Simulation summary

When BaAlGe in P-6m2, #187 is calculated with DFT-r2SCAN, the density of electronic states g(E) within roughly 0.2 eV on either side of the Fermi level is 0.468 states/eV per atom and the average electron speed at the Fermi level is 5.008 10⁵ m/s.
When K₂CaPbI₆ in Fm-3m, #225 is calculated with DFT-r2SCAN, the average volume per atom is 48.7 A^3/atom.
We ran DFT (LDA) on Mg₄Sc₅Ni in P4/mmm, #123 (-1% uniaxial strain along [001]) and found that its average volume per atom is 20.3 A^3/atom.
When MgNa₂SiSe₄ in I-42m, #121 (on the lattice of MgAg2SiSe4) is calculated with DFT-r2SCAN, the calculated Eg is 2.40 eV.